DFT results

compound & space group & theory & result \\
\hline
K$_{6}$TlF$_{12}$ & R$\bar{3}$ & r2SCAN meta-GGA & magnetization M 0.16 μ_B/atom \\
SrCoAuP & P4/nmm & r2SCAN meta-GGA & ⟨q$_{Bader}$⟩(Sr) 1.40 e; ⟨q$_{Bader}$⟩(Co) 0.11 e; ⟨q$_{Bader}$⟩(Au) -0.54 e; ⟨q$_{Bader}$⟩(P) -0.97 e \\
Mg$_{4}$AuBi & Pmc2$_{1}$ & r2SCAN meta-GGA & volume 22.5 A^3/atom \\
HgAl2Se4 & Fd-3m & r2SCAN meta-GGA & electron band mass 0.08 m0 \\
Fr$_{3}$Ce(PO$_{4}$)$_{2}$ & P$\bar{3}$m1 & r²SCAN+U & E$_{form}$ -2.81 eV per atom \\
CsErGeSe3 & P21/m & r²SCAN+rVV10 & ⟨q$_{Bader}$⟩(Cs) 0.80 e; ⟨q$_{Bader}$⟩(Er) 1.89 e; ⟨q$_{Bader}$⟩(Ge) 0.58 e; ⟨q$_{Bader}$⟩(Se) -1.09 e \\
CsRb2AlBi2 & Ibam & r²SCAN+rVV10 & centre of gravity of the occupied Bi 6s states with respect to the top of the valence band -10.02 eV; Bi 6p orbital occupancy per atom 4.2; centre of gravity of the occupied Bi 6p states with respect to the top of the valence band -1.27 eV \\
Ca$_{2}$ZrRh$_{3}$ & Cmmm & r2SCAN meta-GGA & intraband plasma frequency 4.96 eV; root mean square (RMS) electron velocity on the Fermi surface 6.75 ×10⁵ m/s; figure of merit ρ$_{0λ}$ 14.1 ×10⁻¹⁶ Ω m²; smallest principal plasma frequency 4.84 eV; largest intraband plasma frequency 5.05 eV; ρλ along the most favorable axis 13.3 ×10⁻¹⁶ Ω m² \\
Sr$_{2}$MgAg$_{3}$Bi$_{4}$ & P$\bar{4}$m2 & r²SCAN+rVV10 & bare intraband plasma frequency ħω_p 3.98 eV; minimum unscreened plasma energy over polarizations 0.86 eV; first (lowest) plasmon energy 11.33 eV; α$_{s}$ (opaque sample) 51 %; luminous transmittance of a 10 nm thick film 25 %; width of the hyperbolic region 0.75 eV \\
K$_{2}$RaAm$_{2}$O$_{7}$ & I4/mmm & r2SCAN meta-GGA & in-plane (ab) electron effective mass 2.6 m0 \\
SrNiIrAs$_{2}$ & I$\bar{4}$m2 & r2SCAN meta-GGA & μ_0M_s 0.12 T; spin polarization ratio at the Fermi level 24 % \\
Hf2FeNiBi2 & I-42d & r2SCAN meta-GGA & volume 19.6 A^3/atom \\